First-principles data

- Ca3PtAl3Sn2 (P-62m): DFT-PBEsol (remark: doubtful: the average over energy may be far from the value at the Fermi level itself, and can even change the other way) density of states within about 0.2 eV of the Fermi energy 0.361 states/eV per atom
- Cu₅Cr (Cmmm, no. 65), at the lattice parameters of CrRh₅: DFT-r2SCAN density of states within about 0.2 eV of the Fermi energy 0.383 states/eV per atom, spin polarization near the Fermi level -7.95 %, largest atomic spin magnetic moment 3.756 μB
- AlZnCuBa (R3m, no. 160): vdW-DF3-opt2 density of states within about 0.2 eV of the Fermi energy 0.614 states/eV per atom, average band velocity magnitude at E_F 4.521 10⁵ m/s
- GaInYLa (P4mm, no. 99): DFT-HSE06 density of states within about 0.2 eV of the Fermi energy 0.465 states/eV per atom, average band velocity magnitude at E_F 4.911 10⁵ m/s
- RuWHfC (P6̄m2, no. 187), at the lattice parameters of TiWRuC: DFT-r2SCAN density of states within about 0.2 eV of the Fermi energy 0.399 states/eV per atom
- CuTi₅ (P4/mmm, no. 123): DFT (LDA) density of states within about 0.2 eV of the Fermi energy 1.158 states/eV per atom
- ScYGe₂ (Amm2, no. 38): AM05 density of states within about 0.2 eV of the Fermi energy 0.507 states/eV per atom, average band velocity magnitude at E_F 4.514 10⁵ m/s
- ordered TiSb₀.₅P₀.₅ (P6₃/mmc, no. 194), at the lattice parameters of Zr₂SbP: DFT (LDA) density of states within about 0.2 eV of the Fermi energy 0.500 states/eV per atom
- Zn₂ZrAl (Amm2, no. 38): DFT (LDA) density of states within about 0.2 eV of the Fermi energy 0.517 states/eV per atom, average band velocity magnitude at E_F 4.642 10⁵ m/s
- Pd₂Ge (I4/mmm, no. 139): MS0 density of states within about 0.2 eV of the Fermi energy 0.299 states/eV per atom, average band velocity magnitude at E_F 8.959 10⁵ m/s, energy relative to the P6̄2m phase 86.11 meV/atom
- Ba₂Sb (I4/mmm, no. 139), uniaxial ε_[110] = -1.5%, ε_⊥ = 0: HSE03 (remark: doubtful) density of states within about 0.2 eV of the Fermi energy 0.447 states/eV per atom
- α-Mg, under uniaxial strain of -2.4% in the [112̄0] direction: AM05 density of states within about 0.2 eV of the Fermi energy 0.400 states/eV per atom, average band velocity magnitude at E_F 9.253 10⁵ m/s, ħω_p (directional average) 7.609 eV, ⟨ρλ⟩ (orientational average) 9.676 10⁻¹⁶ Ω m², E(ε) − E(0) 2.235 meV/atom, uniaxial stress (tension positive) -1.096 GPa
- 3R-TaS₂, biaxially strained by -1% in the (0001) plane: optB88-vdW density of states within about 0.2 eV of the Fermi energy 0.788 states/eV per atom, average band velocity magnitude at E_F 2.561 10⁵ m/s, E(ε) − E(0) 3.481 meV/atom, mean in-plane stress (negative in compression) -2.669 GPa
- Sn₈AgNi (C222, no. 21): HISS density of states within about 0.2 eV of the Fermi energy 0.322 states/eV per atom
- GaCdPdBa (R3m, no. 160): DFT-HSE06 density of states within about 0.2 eV of the Fermi energy 0.482 states/eV per atom, average band velocity magnitude at E_F 6.121 10⁵ m/s, VRH shear modulus G 17.77 GPa, polycrystalline Young's modulus (Hill) 47.09 GPa, elastic stiffness c11 85.34 GPa, elastic stiffness c12 42.28 GPa
- WNbSbP (Imm2, no. 44), at the lattice parameters of NbWAsP: TM density of states within about 0.2 eV of the Fermi energy 0.372 states/eV per atom, average band velocity magnitude at E_F 5.178 10⁵ m/s